{"compound": "K3ScH2F4", "space_group": "C2/m", "method": "HSE", "remark": "doubtful: the cell and its end members may not have kept one structure", "K3ScF6–K3ScH6 mixing energy (C2/m endmembers as reference) [meV per atom]": -2.749}